Calculations on PF3 adsorbed on the Ir(111) surface with 2.9 preadsorbed PF3 per nm² (1.03 nm² surface supercell) with optB88-vdW//rev-vdW-DF2 (remark: the same calculation in rev-vdW-DF2 missed its lab check on clean surfaces) yield a chemisorption or physisorption energy (negative if bound) of -2.13 eV and a change in adsorption energy relative to the clean surface (positive = weaker binding) of -0.18 eV.
With transition-state theory on rev-vdW-DF2//r2SCAN+rVV10, we obtain for the reaction O-H* + SiH2I2 → O-SiH2I* + HI at a full inhibitor layer of (dimethylamino)trimethylsilane (bound by SiMe3(NMe2) + H* → SiC3H9* + C2H7N; 0.7 per nm²) on methyl-functionalized amorphous SiO2 (model of SiOCH) with 2.8 Si-CH3/nm² and 1.4 OH/nm² (in-plane cell area 1.45 nm², pressure of the gas 10 Pa) (remark: not checked against measurements; one patch of a glass that a learned potential made; the slab may have a lower form; with estimated vibrations) an E_a(from adsorbed state, 400 °C) in the Arrhenius rate law of 1.29 eV, a log10(k/s⁻¹) from the adsorbed state at 400 °C of 2.4, a log10 of the backward rate constant (s⁻¹) at 400 °C of 4.3 and a log10 of the reactive uptake coefficient at 400 °C of -12.0.
Calculations on the reaction O-H* + Hf(NMe2)4 → O-Hf(NMe2)3* + HNMe2 (Hf(NMe2)4 = tetrakis(dimethylamido)hafnium) at a full inhibitor layer of aniline (bound by aniline + OH* → C6H6N* + H2O; 2.7 per nm²) on amorphous MoO3 slab with a surface OH density of 4.1 per nm², modeling the native oxide on molybdenum (1.46 nm² surface unit cell) with rev-vdW-DF2//r2SCAN+rVV10 (remark: not checked against measurements; one patch of a glass that a learned potential made) yield a reaction energy from the separated reactants to the adsorbed products of -2.65 eV.
With PBE0-D3(BJ)/SMD//B3LYP-D4, we obtain for Si-N bond breaking by H2O (aqueous, Si3N4 cluster model Si(NH2)2(OH)-NHSiH3) (associative mechanism, in pure water, 3 extra water molecules treated explicitly) (remark: this method missed its lab check; ωB97M-V's Si-N barriers are far below those from measured etch rates) a ΔG‡ at 25 °C (maximum rise in G from the reactants or any prior minimum) of 59.3 kJ/mol and a log10 of the pseudo-first-order Eyring rate constant per bond in s⁻¹ at 25 °C in pure water of 2.4.
With LAK on r2SCAN geometries, we obtain for an O atom (bonded to 4 In; 3.94 Å from the defect) at an O vacancy (charge 0; the missing O was bonded to 1 In and 2 Ga; nearest metals Ga at 1.5 Å, In at 1.9 Å, Ga at 2.4 Å, Ga at 2.7 Å and Ga at 3.5 Å) in amorphous In-Ga-O with In:Ga = 3:1 (remark: such values missed their lab check; a learned potential made the glass) an oxygen-17 quadrupolar coupling C_Q of 3.29 MHz.
Calculations on the reaction Si(CH3)(OC(CF3)(CHC(CF3)(O)))* → SiOC(CF3)(CHC(CF3)(O))* + CH3* on Cu(111) with r2SCAN+rVV10//rev-vdW-DF2 (remark: not checked against measurements) yield a reaction energy for separately adsorbed reactants and products of 1.21 eV.
Calculations on a full inhibitor layer of bis(dimethylamino)dimethylsilane (bound by SiMe2(NMe2)2 + H* → SiC4H12N* + C2H7N) on m-ZrO2(-111) hydroxylated with 4.5 bridging OH nm⁻² (surface cell area 1.33 nm², 2.3 molecules nm⁻²) with r2SCAN+rVV10 yield a mean Si-O bond length to the surface of 1.61 angstrom, a mean N-Zr bond length to the surface of 2.64 angstrom, a mean net Bader charge of the largest adsorbed fragment per molecule of 0.86 e and a supercell dipole moment change from the uninhibited surface, positive when the positive end points to the vacuum of 0.42 e Å.
Calculations on the gas-phase reaction Cu(dmap)2 → CuH(dmap) + CH3N(CH3)CH2C(CH3)O (dmap: 1-dimethylamino-2-propoxide) with ωB97M-V//PBE0-D3(BJ) (remark: this method missed its lab check on main-group barriers; the saddle lies below the separated products) yield an Eyring activation enthalpy at 298 K (single step) of 152.2 kJ/mol.
With optB88-vdW//rev-vdW-DF2, we obtain for breakdown of CH2CO already adsorbed on molybdenum (321) into CH2* and CO* (remark: not checked against measurements) a reaction energy for separately adsorbed reactants and products of -0.02 eV.
With ωB97M-V//ωB97X-D3(BJ), we obtain for the gas-phase dissociative ionization e⁻ + nBuNH2 → CH3CH2CH2CH2NH + H⁺ + 2 e⁻ (parent molecule: butylamine) a thermochemical onset at 0 K of 17.63 eV.
Calculations on breakdown of CH2CCC already adsorbed on ruthenium (10-15) into CH2C* and C2* with harmonic transition-state theory on r2SCAN+rVV10//rev-vdW-DF2 (remark: the same calculation in rev-vdW-DF2 missed its lab check on barriers) yield a log10 of the forward rate constant in s⁻¹ at 200 °C of 3.9, a log10 of the forward rate constant in s⁻¹ at 300 °C of 5.5, a log10 of the forward rate constant in s⁻¹ at 400 °C of 6.7 and a log10 of the reverse rate constant in s⁻¹ at 300 °C, per site at unit coverages of -4.0.
With DFT (r2SCAN), we obtain for dissolved Au in Ti2N in #136 (rich limits from the elemental reference phases or the onset of spontaneous vacancy formation, neglecting secondary compound phases) (remark: not checked against measurements) an equilibrium E_a for interstitial diffusion from the ground-state site, Ti-rich of 1.62 eV and an equilibrium E_a for interstitial diffusion from the ground-state site, N-rich of 3.57 eV.
With TASK on r2SCAN geometries, we obtain for the I2 stacking fault on (0001) in GaN in P63mc (under 3% compressive strain along the plane's normal, counting the work against that constant stress, repeated every 50 Å) (remark: not checked against measurements) a computed decrease in band gap of 0.095 eV, a ΔE_v relative to the perfect crystal of 0.023 eV and a conduction-band-edge shift with respect to the defect-free crystal, ΔE_CBM of -0.072 eV.
Calculations on Si–Ge bond cleavage in SiH(SiH3)2-GeH3 (a cluster model of SiGe) by HF in aqueous solution (associative pathway, 3 additional explicit waters, etchant concentration 1 mol/L) with ωB97M-V/SMD//B3LYP-D4 (remark: this method missed its lab check) yield a ΔG_RC relative to isolated reactants (T = 25 °C) of 31.6 kJ/mol, a Gibbs free energy of the first intermediate (adduct) relative to the separated reactants at 25 °C of 79.6 kJ/mol, a relative Gibbs energy ΔG of INT2 (bond cleaved, incoming group bound to the central atom, 25 °C, separated reactants as zero) of 106.1 kJ/mol and a Gibbs free energy of the product complex relative to the separated reactants at 25 °C of -29.0 kJ/mol.
Calculations on a Zr vacancy defect in zircon (ZrSiO4) (charge -3, spin 1/2, about Cs symmetry, nucleus: Zr with 8 O at 2.13 to 2.28 Å, 4.59 Å from the atom with the most spin) with hybrid DFT (HSE06) (remark: this charge is never the stable one; the state is in doubt; the isotropic part is numerically unsure by about 3 MHz; the isotropic part lacks core polarization) yield an a_iso(⁹¹Zr) of 0.90 MHz.
With r2SCAN+rVV10 on rescaled rev-vdW-DF2 geometries, we obtain for Pd_Si in NiSi(111) (Ni/Si-terminated, site depth 2.5 Å) (cell edges b₀ < a₀ < c₀) (remark: the same calculation in rev-vdW-DF2 missed its lab check on pure metals) a substitution energy of Pd for Si relative to bulk Pd and bulk Si of 1.22 eV and an E_seg (vs. equivalent site 4.9 Å deep, negative when this site is preferred) of -0.23 eV.